Simulation summary

compound	symmetry	system	theory	remark	result
GaHO₃S	P1̄	-	LMBJ	-	electron effective mass 1.20 m_0
Mg₃Zn₂	Immm	-	PET-OMat-S (machine-learned potential)	-	arithmetic mean of the Voigt and Reuss shear moduli 22.27 GPa; polycrystalline Young's modulus (Hill) 57.46 GPa; VRH Poisson's ratio 0.290; speed of sound (longitudinal, polycrystalline) 4.675 km s⁻¹; transverse sound velocity vt of the polycrystalline aggregate 2.541 km s⁻¹; Debye temperature (elastic) 312.9 K
C₂GeSi₅	P3m1	-	GGA-PBEsol	-	V/N 15 Å³ per atom
Se₂Y₃	R3̄c	-	rMS-RPBEl	-	density of states within about 0.2 eV of the Fermi energy 0.778 states/eV per atom
Al₂As₄In₃P	Imm2	-	r²SCAN	-	electron effective mass 0.08 m_0
CdCu₂S₂Se₂Si	C2	Hg-on-Cd substitution, 1-in-4 replacement	r²SCAN	-	ΔE_sub 1.1 eV
Ni₂PdSn₄(0001) surface	R3̄m	film thickness 8.9 Å	MACE-MPA-0 (machine-learned potential)	-	γ_surf 0.7 J m⁻²
AsCu₃Se₄	Pmn2₁	neutral Se interstitial, relative to the pure elements, supercell of 32 atoms	r2SCAN+D3(BJ)-ATM	doubtful: it includes the strain energy of another functional's geometry	E_form 1.5 eV